{"compound": "benzene adsorbed on a free monolayer of MoS2", "system": "molecularly adsorbed at 0.72 per nm²", "method": "r2SCAN+rVV10", "net charge of the adsorbed species by Bader partitioning [e]": 0.04, "E_vac(after adsorption) − E_vac(before adsorption) [eV]": -0.14}
{"compound": "SiMe3(NMe2) adsorbed on Ir(111), with a quarter layer of O in fcc hollows (2×2)", "system": "molecularly adsorbed at 0.98 per nm²", "method": "r2SCAN+rVV10", "remark": "at best metastable, as a reacted form is lower in r2SCAN+rVV10", "net charge of the adsorbed species by Bader partitioning [e]": 0.35, "ΔΦ [eV]": -1.41}
{"compound": "SiCl₄ adsorbate on hydroxylated α-phase Al₂O₃(0001) with surface densities of 5.1 nm⁻² terminal OH and 5.1 nm⁻² bridging OH", "system": "molecularly adsorbed at 0.73 per nm²", "method": "r2SCAN+rVV10", "remark": "at best metastable, as a reacted form is lower in r2SCAN+rVV10", "net charge of the adsorbed species by Bader partitioning [e]": 0.00, "E_vac(after adsorption) − E_vac(before adsorption) [eV]": 0.57}
{"compound": "C2 on F-precovered Ru(0001) (11.8 F/nm²)", "system": "A = 1.02 nm²", "method": "rev-vdW-DF2", "remark": "the layer rearranges into a higher form than its reference, and a lower one may exist", "net charge of the adsorbed species by Bader analysis [e]": -0.71, "Δφ on adsorption [eV]": 0.01, "harmonic ν_max of the adsorbate [cm⁻¹]": 1394}
{"compound": "XeF₂/h-BN (freestanding monolayer)", "system": "molecularly adsorbed at 0.74 per nm²", "method": "r2SCAN+rVV10", "remark": "at best metastable, as a reacted form is lower in r2SCAN+rVV10", "net charge of the adsorbed species by Bader partitioning [e]": -0.01, "E_vac(after adsorption) − E_vac(before adsorption) [eV]": 0.01}
{"compound": "CH₃CH(CH₃)N* on Al/Ni-terminated NiAl(110)", "method": "rev-vdW-DF2", "net charge of the adsorbed species by Bader analysis [e]": -1.33, "work function shift on adsorption at 1 adsorbate per 0.94 nm² [eV]": -0.50, "harmonic ν_max of the adsorbate [cm⁻¹]": 3010}
{"compound": "Ru(CH₃C(CH₂)CH₃)Cl(CO)₃(ads) on RuAl(100) (Al termination)", "method": "rev-vdW-DF2", "net charge of the adsorbed species by Bader analysis [e]": -2.68, "work function shift on adsorption at 1 adsorbate per 1.61 nm² [eV]": 0.57, "harmonic ν_max of the adsorbate [cm⁻¹]": 3098}
{"compound": "cyclo-CH₂CH₂CH₂CH₂CH₂CH₂CH₂CH adsorption structure on Rh(211)", "method": "rev-vdW-DF2", "net charge of the adsorbed species by Bader analysis [e]": -0.03, "work function shift on adsorption at 1 adsorbate per 1.07 nm² [eV]": -0.77, "harmonic ν_max of the adsorbate [cm⁻¹]": 2971}
{"compound": "MoCl₅ adsorbed on Si(111) with monolayer CH₃ termination of the top Si atoms", "system": "molecularly adsorbed at 0.87 per nm²", "method": "r2SCAN+rVV10", "remark": "the gap nearly closes, so it's sensitive to the cell and method", "net charge of the adsorbed species by Bader partitioning [e]": -0.46, "E_vac(after adsorption) − E_vac(before adsorption) [eV]": 1.79, "absolute Hirshfeld spin moment of the adsorbate [μB]": 1.50}
{"compound": "Mo(HI)(NH)I₂/β-Mo₂N(001) (mixed Mo/N termination)", "method": "rev-vdW-DF2", "remark": "a bond is so stretched that an adsorbate may be little more than its pieces; the program warned about an electronic state; some starts fell apart, so it may be short-lived", "net charge of the adsorbed species by Bader analysis [e]": -1.07, "work function shift on adsorption at 1 adsorbate per 1.08 nm² [eV]": -0.38, "harmonic ν_max of the adsorbate [cm⁻¹]": 3376}
{"compound": "W(OH)F4 adsorbed on Si-terminated tetragonal WSi2(112)", "method": "rev-vdW-DF2", "remark": "some starts fell apart, so it may be short-lived", "net charge of the adsorbed species by Bader analysis [e]": -1.23, "work function shift on adsorption at 1 adsorbate per 1.24 nm² [eV]": 0.47, "harmonic ν_max of the adsorbate [cm⁻¹]": 3578}
{"compound": "cyclo[C(CH3)(SiCl2)CHCHCHCH] adsorbed on Sc/Si-terminated ScSi(010) (axes c < a < b)", "method": "rev-vdW-DF2", "remark": "some starts fell apart, so it may be short-lived", "net charge of the adsorbed species by Bader analysis [e]": -1.07, "work function shift on adsorption at 1 adsorbate per 1.16 nm² [eV]": 0.62, "harmonic ν_max of the adsorbate [cm⁻¹]": 3110}